Calculated properties

Calculations on VReBr2Cl4 in Cm with r2SCAN+U yield a formation energy of -1.0 eV/atom.